Tricarbonyl(trimethylenemethane)ruthenium adsorbed on AlN(0001), with NH2 on three in four of the top Al atoms and NH3 on the rest (1.00 nm² cell) was studied in optB88-vdW//r²SCAN+rVV10 (remark: not checked against measurements; the polar slab has an unscreened field), where its energy change on adsorption of the intact molecule (negative if bound) equals -0.63 eV. Within ωB97M-V without VV10//ωB97X-D3(BJ), gaseous BMe2F (name: fluorodimethylborane) is found to have a permanent dipole moment of 1.38 D. An O atom (bonded to 4 Zn; 3.83 Å from the defect) at interstitial H (charge -1; as a hydroxyl; nearest metals Zn at 2.2 Å, Zn at 2.3 Å, Zn at 2.4 Å, Zn at 2.6 Å and In at 2.8 Å) in amorphous In-Zn mixed oxide with a molar In-to-Zn ratio of 1:3 was studied in LAK on r²SCAN geometries (remark: such values missed their lab check; a learned potential made the glass; it may ionize in a larger cell; metals trap two of the electrons, and in HSE06 such forms are almost never as stable as charge +1), where its electric quadrupole coupling constant C_Q of the O-17 nucleus equals 1.64 MHz. the reaction Cu(dmap)2* → Cu(dmap)* + dmap* on Cu(111) (dmap: 1-dimethylamino-2-propoxide) was studied in harmonic transition-state theory on r²SCAN+rVV10//rev-vdW-DF2 (remark: the same calculation in rev-vdW-DF2 missed its lab check on barriers; the saddle has no imaginary mode on a rigid slab), where its log₁₀ of the forward rate constant kf (s⁻¹) at 200 °C equals 10.6, its log₁₀ of the forward rate constant kf (s⁻¹) at 300 °C equals 10.9, its log₁₀ of the forward rate constant kf (s⁻¹) at 400 °C equals 11.1, its log10 of the reverse rate constant in s⁻¹ at 300 °C, per site at unit coverages equals 5.3 and its base-10 logarithm of the reactive sticking coefficient at 300 °C equals 0.0. A surface W atom (bonded to H and 10 W, and to B of the adsorbate; 0.1 Å above the adsorbate-free surface's top heavy atom; one of 2 alike) beside intact adsorbed B2H6 on bare W(110) (coverage 0.88 per nm²) was studied in RPBE ΔSCF on r²SCAN+rVV10 geometries (remark: its lab check passed, but had no case like this; partly dissociated, with a bond stretched by over 18%; at best metastable, as a reacted form is lower), where its W 4f7/2 BE (vs. EF, one-point calibration to experiment) equals 31.10 eV and its W 4f7/2 CLS relative to the substrate component equals -0.29 eV. The reaction Si-N + H2 → Si-H + H-N of one molecule with one Si-N bond in amorphous hydrogenated silicon-rich nitride (SiN:H) with 13 atomic percent hydrogen (simulation cell Si52N56H16) (at one 1.75 Å bond picked as typical, with the attacked Si bonded to 4 N, and the leaving N to 3 Si at angles of 125° and 127° to the bond) was studied in PBE0-D3(BJ) on r²SCAN+rVV10 geometries (remark: barely checked against measurements; the glass is a bond-switching model; other bonds change too; probably about 0.2 eV too low, to judge by coupled cluster on molecules; the highest of 2 saddles; a higher saddle may lie on the way), where its E(TS) − E(free molecule) − E(empty glass) equals 2.57 eV and its barrier to reaction from the molecule's energetically most favourable state beside the bond equals 2.76 eV. Within HSE06, a defect pair of substitutional Mg on the Si site and substitutional N on the O site (MgSi–NO) in alpha-quartz O2Si (charge +2, spin 1/2, about C1 symmetry, nucleus: O with 1 N at 1.31 Å and 1 Si at 1.69 Å, 1.31 Å from the atom with the most spin) is found to have a ¹⁷O HFC principal value Aii (lowest in magnitude) of -23.8 MHz, an intermediate-magnitude principal value of the ¹⁷O hyperfine tensor of -26.4 MHz, a largest-magnitude principal value of the ¹⁷O hyperfine tensor of -96.9 MHz and an A_iso^core(¹⁷O) of 16.2 MHz. Within r²SCAN+rVV10, the reaction C5H13O2Si* + H2O → C5H14O3Si + H* at a full inhibitor layer of trimethoxy(propyl)silane (bound by Si(nPr)(OMe)3 + H* → SiC5H13O2* + CH4O; 2.5 per nm²) on OH-terminated amorphous HfO2 (6.7 OH nm⁻²) (1.19 nm² cell) (remark: this method missed its lab check on layers' densities and losses; a higher saddle may lie on the way; one patch of a glass that a learned potential made) is found to have an activation barrier from the adsorbed state of 1.46 eV and a transition-state energy relative to the separated reactants of 0.73 eV. Within r²SCAN+rVV10, a 4-atom W cluster on TiN(111) capped by 1 ML O occupying the N sites of the following layer (unreacted with the surface) (remark: this method missed its lab check; an idealized termination) is found to have an energy of the heaped or upright form less the flat-lying form of 0.54 eV. Within optB88-vdW//r²SCAN+rVV10, the reaction O-H* + SiMe3(NMe2) → O-SiMe3* + HNMe2 (SiMe3(NMe2) = (dimethylamino)trimethylsilane) on a-MoO3 surface (4.1 OH nm⁻²) representing the native oxide of molybdenum (1.46 nm² cell) (remark: r2SCAN+rVV10 missed its lab check on barriers; a lower, reacted state exists; an electron probably moves on adsorption; from a constrained structure, not a true saddle; one patch of a glass that a learned potential made; the adsorbed molecule is an ion) is found to have an activation barrier from the adsorbed state of 0.40 eV. The reaction In(CH3)2* → InCH3* + CH3* (decomposition of an adsorbed fragment; the group's CH3 moves to a surface Ge atom that is three or more bonds from its site, and its In atom bonds to a surface Ge atom that is two bonds from its site) at the two atoms of one dimer (Ge-In(CH3)2 and Ge-CH3) on otherwise clean Si(001)-(2×1) with a Ge top layer (2.36 nm² cell) was studied in r²SCAN+rVV10, where its zero-point energy difference between transition state and initial state equals -0.01 eV. Within r²SCAN with half a core hole, an O atom (neighbours Ga at 1.83 Å (which has 4 O), Zn at 1.94 Å (4 O), In at 2.08 Å (4 O)) in low-density amorphous InGaZnO4 (4.75 g/cm³) (defect-free, quenched sample 4, 1 eV broadening, energy scale calibrated to ZnO's measured peak) (remark: not checked against measurements; a learned potential made the glass) is found to have an O K-edge absorption cross section at the 1st of 3 peaks of 1.18 Mb, an absolute height of the 2nd of 3 peaks in the oxygen K-edge absorption spectrum of 0.96 Mb and an O K-edge absorption cross section at the 3rd of 3 peaks of 0.49 Mb.